r2SCAN+rVV10 predicts that Cr2SiBi (P4/nmm) has a ρ of 7.96 g/cc, an energy above the convex hull of competing phases of 248 meV atom⁻¹, an energy of cohesion of 3.63 eV atom⁻¹ and a DOS(E_F) of 0.54 per eV per atom.

r2SCAN+D4 gives Bi1 Pt1 Y1 (F-43m) a magnetic moment of 0.00 μ_B/atom.

r2SCAN+U gives Mg3 Mo2 O6 (C2/c) a computed electronic band gap of 4.06 eV.

r²SCAN predicts that B24 Fe11 Mn1 (Pm) has a volume per atom of 7.1 Å³ per atom.

r2SCAN+U+rVV10 gives Cu1 O4 V1 Zn1(110) surface (I212121) (remark: may be polar) a surface energy of 0.94 J/m^2.

r²SCAN predicts that As4 Ba1 Fe4 (Pmm2) has a modulus of rigidity of 33 GPa and an elastic modulus of 83 GPa.

r²SCAN predicts that the (331) surface of half-Heusler ScPdBi (F-43m) (remark: may be polar) has a surface energy of 1.27 J/m^2.

r²SCAN gives Ba5 O18 Tc6 (P-6m2) a ρ of 6.53 g/cc, an energy above the convex hull of competing phases of 38 meV atom⁻¹, an energy of cohesion of 5.68 eV atom⁻¹ and a DOS(E_F) of 0.15 per eV per atom.